Simulation summary

formula & symmetry & system & theory & remark & result \\
\hline
a-Ga$_2$O$_3$ with interstitial O & - & at a site where it rests at charge 0 as a peroxide ion, with O bonded to Ga at 1.93 Å, Ga at 2.05 Å, and O bonded to Ga at 1.85 Å, Ga at 2.02 Å & DFT-r2SCAN & a learned potential made the glass; not checked against measurements, and a related check on crystals missed; a single hole may be bound too weakly; one site in one model & (0/-) acceptor level below the conduction band 1.34 eV; (-/2-) double acceptor level below the conduction band 1.81 eV; (0/-) acceptor level above the valence band 1.16 eV; (-/2-) double acceptor level above the valence band 0.70 eV \\
amorphous InGaZnO4 of low density (5.24 g/cm³) & - & O atom (neighbours Zn at 1.95 Å (which has 4 O), Zn at 1.97 Å (4 O), In at 2.12 Å (6 O), In at 2.37 Å (6 O); 2.49 Å from the defect) at interstitial H (charge 0; as H on metal; nearest metals Zn at 1.8 Å, In at 2.4 Å, Zn at 2.6 Å, In at 2.7 Å and Zn at 2.8 Å) & HSE06 on r²SCAN geometries & a learned potential made the glass; the structure isn't a minimum in HSE06; this form is never the stable one in HSE06 & ¹⁷O a$_{iso}$ -31.1 MHz; ¹⁷O HFC tensor principal value of least magnitude -14.3 MHz; ¹⁷O hyperfine tensor eigenvalue of second-largest magnitude -14.5 MHz; ¹⁷O hyperfine tensor eigenvalue of greatest magnitude -64.4 MHz \\
single Sb atom on a suspended 1T-PtSe$_2$ monolayer containing a single Pt vacancy & - & - & r²SCAN+rVV10 & this method missed its lab check; a much deeper state that heals the lattice may be missing; a lower state that displaces an atom of the sheet isn't counted & depth of the deepest binding site below the free-atom energy (positive if bound) 3.74 eV; energy of the Sb atom at its global minimum site, bulk Sb as reference -0.95 eV; energy relative to an adatom on the pristine sheet at its deepest site -2.70 eV \\
diamond cubic Si & Fd-3m & interstitial Ir, charge 0, spin 1/2, about Cs symmetry, nucleus: Ir with 6 Si at 2.33 to 2.44 Å, part of the defect, 2.33 Å from the atom with the most spin & PBEsol on HSE06 geometries & - & net spin within the atom's Voronoi cell 0.088 electrons \\
RuF5(a) + H(a) → RuF4(a) + HF(a) on CsCl-type RuSi(110) (Ru/Si-terminated) & - & - & optB88-vdW//rev-vdW-DF2 & this method puts whole depositions too far uphill & energy change of the surface reaction, each species adsorbed on its own 0.20 eV \\
*SiH$_3$SiH$_2$SiH$_2$ → *SiH$_3$SiH$_2$ + *SiH$_2$ on the Si-terminated (111) facet of NiSi$_2$ & - & - & r²SCAN+rVV10//rev-vdW-DF2 & not checked against measurements & energy change of the surface reaction, each species adsorbed on its own -0.32 eV \\
the aqueous cleavage of the B-O bond of B(OH)2-OSi(OH)3 (a cluster model of borosilicate glass) by H3PO4 & - & 3 further explicit waters, etchant at 1 mol/L, associative path & DLPNO-CCSD(T)/CBS//B3LYP-D4 plus ωB97M-V/SMD solvation & this method missed its lab check & overall free-energy barrier ΔG‡ (25 °C, largest climb from the reactants or any earlier minimum) 62.5 kJ/mol; decadic logarithm of the Eyring–Polanyi rate per bond in s⁻¹ at 25 °C with etchant at 1 mol dm⁻³ 1.8 \\
SiO$_2$(101) (α-cristobalite, 4.9 Si–CH$_3$ nm⁻²) & - & C atom (in C5H8O2; bonded to 2 C and O) of reacted acetylacetone (enol) (turned into C6H11O2 (with CH3 from the slab, on Si)), coverage 0.61 per nm² & HSE06 ΔSCF on r²SCAN+rVV10 geometries & not checked against measurements; other products may be lower & C 1s core-level binding energy shift ΔE$_B$ referenced to C bonded to O and 2 C in the free Hacac molecule (1.25, 1.43 and 1.50 Å from its heavy neighbors) -1.94 eV \\
single gas-phase pair of neutral C and Nb atoms & - & lowest electronic state found, positive if the Nb end is positive & scalar-relativistic r²SCAN & - & dipole moment μ at an interatomic distance of 0.125 Å 1.12 D; dipole moment μ at an interatomic distance of 0.15 Å 0.98 D; dipole moment μ at an interatomic distance of 0.2 Å 0.96 D; dipole moment μ at an interatomic distance of 0.25 Å 0.41 D; dipole moment μ at an interatomic distance of 0.3 Å 0.46 D; dipole moment μ at an interatomic distance of 0.35 Å 0.50 D \\
gaseous MgEtCl & - & - & PBE0-D3(BJ) & - & coordination bond length Mg-C, central atom to ligand 2.083 Å; coordination bond length Mg-Cl, central atom to ligand 2.195 Å; intrinsic atomic orbital charge on the central Mg 1.45 e; QTAIM atomic charge q(Mg) at the central atom 1.59 e \\
Rh & Fm$\bar{3}$m & Li impurity & DFT-r2SCAN & this method missed its lab check on differences between solutes & activation energy for vacancy-mediated diffusion at equilibrium, referenced to the most stable site 3.48 eV \\
GaN & - & P–As defect pair ($\mathrm{P_{N}}$–$\mathrm{As_{N}}$), charge +2 & DFT-r2SCAN & such values missed their lab check, which had only other elements & initial-state Ga 2p BE shift vs. pristine bulk (one atom, 1.9 Å from defect center) 1.88 eV; mean initial-state Ga 2p binding energy shift of 2 atoms at 2.7 Å from the defect centre, relative to the pristine crystal 0.94 eV; mean initial-state Ga 2p binding energy shift of 2 atoms at 2.8 Å from the defect centre, relative to the pristine crystal 0.97 eV; mean initial-state Ga 2p binding energy shift of 2 atoms at 3.6 Å from the defect centre, relative to the pristine crystal 1.35 eV \\
gas-phase DEA channel Mo(CO)(N$_2$) + e⁻ → Mo(CO)⁻ + N$_2$ & - & - & ωB97M-V//ωB97X-D3(BJ) & not checked against measurements; a ground state's spin is unsure; spin-contaminated & thermodynamic energy threshold E$_{thr}$ at 0 K -0.20 eV \\
interstitially incorporated K in amorphous Zn$_2$SiO$_4$ & - & charge +1, mean over cells & DD-PBE0 on r²SCAN geometries & not checked against measurements; a learned potential made the glass; a lower path may be missing & overall barrier to travel 10 Å from the most stable position 2.68 eV \\
anatase TiO$_2$:In (2 In replacing Ti, 1 O vacancy, 8-formula-unit cell) & - & lowest arrangement found, stress-free, space group P1 & r²SCAN+rVV10 & not checked against measurements; the anatase cell is probably only metastable; the anatase cell is partly reconstructed & smallest unit-cell parameter 3.401 Å; median cell edge length 3.667 Å; maximum lattice parameter 10.900 Å; V$_f$.u. 32.80 Å³; max. displacement from ideal site 1.39 Å \\
reaction CH$_3$C(CH$_2$)CH$_3$* + O* → CH$_3$C(CH$_2$)CH$_2$* + OH* on the Mo(110) surface & - & - & rev-vdW-DF2 & not checked against measurements & energy change of the surface reaction, each species adsorbed on its own 0.22 eV \\
fluorinated silicate glass (SiOF) containing 7 at.% F (Si$_{36}$F$_8$O$_{68}$ cell) & - & one NH3 molecule, at one cell's bottleneck, centred 2.26 Å from the nearest atom of the undisturbed glass, closest contact H to O 2.19 Å & r²SCAN+rVV10 & the glass is a bond-switching model; a lower path may be missing & hopping distance for the barrier crossing 0.7 Å; maximum host-atom displacement between the endpoints of the migration step 0.3 Å; single-hop migration barrier from the shallower site (coarser settings) 0.01 eV; single-jump E$_a$ from the more stable side (coarser settings) 0.06 eV \\
half-Heusler MgNiSb & - & - & RPBE & not checked against measurements & (ħω_p)² 31.2 eV² \\
a-In–Ga–Zn–O with cation ratio In:Ga:Zn = 3:1:2 & - & O atom (neighbours Ga at 1.91 Å (which has 4 O), Zn at 2.00 Å (4 O), Zn at 2.07 Å (4 O), In at 2.27 Å (5 O)), defect-free, quenched sample 3, rearranged to a lower form, 1 eV broadening, energy scale calibrated to ZnO's measured peak & r²SCAN with a full core hole & such values missed their lab check; a learned potential made the glass & O K-edge onset energy (σ = 0.25 Mb) 532.24 eV; O K-edge XAS intensity-weighted average energy (IWAE, 528–548 eV) 538.23 eV; photon energy of the 1st of 3 absorption maxima at the oxygen K edge 533.7 eV; E$_{peak}$ (O K-edge XAS, 2nd of 3 peaks) 536.8 eV; energy position of peak 3 of 3 in the O K-edge absorption spectrum 540.6 eV \\
GaAs & - & vacancy–Ge defect pair ($\mathrm{V_{Ga}}$–$\mathrm{Ge_{Ga}}$), in the lowest form on its migration path & DFT-PBEsol & the same calculation in r2SCAN missed its lab check & algebraically smallest eigenvalue of P$_{ij}$, the elastic dipole tensor, in the -2 charge state with E$_F$ at the valence-band edge (positive if the crystal expands) -8.8 eV; median eigenvalue of P$_{ij}$ for q = -2 and E$_F$ = E$_v$ (positive = lattice expansion) -8.5 eV; largest principal value of the elastic dipole tensor in charge state -2 with the Fermi level at the VBM (positive for lattice expansion) -8.0 eV \\
O vacancy decorated with 2 H atoms near the amorphous Al$_2$O$_3$/amorphous InGaZn$_4$O$_7$ interface & - & 2.2 Å into the amorphous InGaZn4O7 from interface 1 & DFT-HSE06 & one site in one model; one charge is only metastable; this method missed its lab check & (+2/+1) charge transition level above the VBM of amorphous InGaZn$_4$O$_7$ 4.21 eV \\
an isolated pair of neutral Mn and Ta atoms & - & lowest electronic state found, relative to the separate atoms & scalar-relativistic MP2 & not checked against measurements; lacks spin-orbit coupling, which matters here & interaction energy ΔE$_{int}$ at 1 Å 112.9 eV \\
SiO* → O* + Si* on Si-precovered Ru(0001) (15.7 Si atoms/nm²) & - & 1.02 nm² cell & harmonic transition-state theory on r²SCAN+rVV10//rev-vdW-DF2 & the same calculation in rev-vdW-DF2 missed its lab check on clean surfaces' barriers; the layer is metastable; a lower path, on which other bonds change too, may exist; no saddle was found on the path & log10(k$_1$/s⁻¹), forward step, T = 200 °C 4.8; log10(k$_1$/s⁻¹), forward step, T = 300 °C 6.4; log10(k$_1$/s⁻¹), forward step, T = 400 °C 7.6; log10(k$_{rev}$/s⁻¹) at 300 °C, per site at unit coverages 7.1; log10 of the probability of reaction per surface impingement from the gas at 300 °C 0.0 \\
two H trapped at one O vacancy in amorphous Ga–Zn–O with an Ga:Zn cation ratio of 2:1 & - & - & DD-PBE0 & a learned potential made the glass; not checked against measurements & site-to-site variation (standard deviation) of the reaction energy per H, vacancy (q = 0) filled from H$_2$ gas to give the filled vacancy (q = 0), Fermi level at CBM 0.16 eV; site-to-site variation (standard deviation) of the reaction energy per H, vacancy (q = +2) filled from H$_2$ gas to give the filled vacancy (q = 0), Fermi level at CBM 0.22 eV \\